Calculated properties

[DFT-HSE06] h-boron nitride, B-on-N antisite neighboring Al substituting for B, at the measured lattice, charge +3, spin 1/2, about Cs symmetry, nucleus: B with 3 N at 1.56 to 1.57 Å and 1 Al at 2.13 Å, part of the defect and with the most spin (remark: in a test radical the isotropic part was over 25% off the all-electron value): isotropic component of the boron-11 hyperfine interaction = 143 MHz, axial part b of the boron-11 hyperfine tensor (where A∥ = a + 2b) = 33.9 MHz